DFT results

| formula | symmetry | case | functional | result | experiment |
|---|---|---|---|---|---|
| Al$_{6}$CuAg$_{3}$ | P-3m1 | - | r2SCAN meta-GGA | mass per unit volume 5.788 g/cc; mean NN distance 2.704 Å; length of lattice vector a 2.907 Å; lattice parameter c 21.52 Å; average nearest-neighbor distance at the 12-coordinate Cu site 2.734 Å | - |
| Sc4AlN5 | Immm | - | DFT (PBEsol) | mass per unit volume 4.323 g/cc; mean NN distance 2.168 Å; length of lattice vector a 3.100 Å; b 4.433 Å; lattice parameter c 15.48 Å; average nearest-neighbor distance at the 6-coordinate Al site 2.147 Å | - |
| GaV | Cmcm | - | DFT (PBEsol) | mass per unit volume 7.303 g/cc; mean NN distance 2.506 Å; length of lattice vector a 2.696 Å; b 9.939 Å; lattice parameter c 4.095 Å; average nearest-neighbor distance at the 2-coordinate Ga site 2.513 Å | - |
| Ti$_{2}$HfGeC$_{4}$ | P3m1 | - | r2SCAN meta-GGA | mass per unit volume 6.095 g/cc; mean NN distance 2.025 Å; length of lattice vector a 3.412 Å; lattice parameter c 10.67 Å; average nearest-neighbor distance at the 4-coordinate Ge site 2.034 Å | - |
| CoIrZrMg | F-43m | -1.5% (110) biaxial strain | r2SCAN meta-GGA | mass per unit volume 10.03 g/cc; mean NN distance 2.676 Å; shortest Zr–neighbor distance in the first coordination shell 2.675 Å; maximum first-shell Zr–neighbour separation r$_{max}$ 2.729 Å; ε$_{⊥}$ (normal to the (110) plane) 1.122 % | - |
| VTlF$_{6}$ | R-3m | - | HSE06 hybrid DFT | mass per unit volume 4.527 g/cc; mean NN distance 1.931 Å; length of lattice vector a 7.754 Å; lattice parameter c 7.803 Å; average nearest-neighbor distance at the 6-coordinate V site 1.771 Å | - |
| BeSe (beryllium selenide) | P-3m1 | - | r2SCAN+D3(BJ) | mass per unit volume 4.000 g/cc; mean NN distance 2.221 Å; length of lattice vector a 3.638 Å; lattice parameter c 6.375 Å; shortest Be nearest-neighbor distance 2.221 Å | BeSe (sphalerite, F-43m): density = 4.315 g/cm³ |
| ordered Cd$_{0.25}$Hg$_{0.75}$BiAs | P3m1 | - | r2SCAN meta-GGA | mass per unit volume 9.097 g/cc; mean NN distance 2.896 Å; length of lattice vector a 8.312 Å; lattice parameter c 5.643 Å; average distance from Hg to its 6 nearest neighbors 3.176 Å; average distance from Cd to its 6 nearest neighbors 3.132 Å | - |